Simulation summary

With HSE06 + spin-orbit coupling, we obtain for the junction between InAs and GaSb on a (110) GaSb substrate an electron barrier from the first layer into the second of 0.931 eV, a hole barrier from the first layer into the second of -0.591 eV, a calculated first layer's gap of 0.253 eV and a calculated second layer's gap of 0.593 eV. As measured, the interface of GaSb with InAs has a valence band offset of 0.51 eV (GaSb's edge is the higher, broken-gap lineup; from measured gap break plus InAs gap). As measured, the interface of InAs with GaSb has a conduction band offset of 0.88 eV (GaSb's edge is the higher, 300 K).

With r²SCAN, we obtain for Ca2CdZnZr2Ti2O12 (P42) a density of 5.19 g/cm³, an energy above competing phases of 47 meV/atom and a cohesive energy of 6.17 eV/atom.

Calculations on PtO2 on GaS with r²SCAN+rVV10 with HSE06 band edges yield an electron barrier from the lower sheet into the upper of -1.22 eV.

With r²SCAN, we obtain for Ta2N3Cl (C2/m) a bulk modulus of 106 GPa.

Calculations on NaSc₂₆Bi₁₃ (I4/mmm, #139) with r²SCAN+rVV10 (remark: with spin-orbit coupling) yield an energy above competing phases of 41 meV/atom.

With r²SCAN+rVV10, we obtain for a Fe(100) (Im$\bar{3}$m)/ZnGa$_{2}$O$_{4}$(100) (Fd$\bar{3}$m) stack a shortest distance across of 1.90 Å and an interface dipole of -1.36 eV.

With r²SCAN+rVV10 with HSE06 band edges, we obtain for a Co$_{2}$FeAl(110) (Fm$\bar{3}$m) contact to LaInO$_{3}$(100) (Pnma) (remark: this method failed a lab check: a barrier's change between two metals on one substrate) an electron barrier of 1.16 eV and a hole barrier of 3.19 eV.

With r²SCAN+rVV10, we obtain for monolayer SnO on NbSe2 a unrelaxed work of separation of 0.264 J/m², a spacing of 3.44 Å, a work function of the contact of 5.79 eV and a change of vacuum level on adding the sheet of -0.602 eV.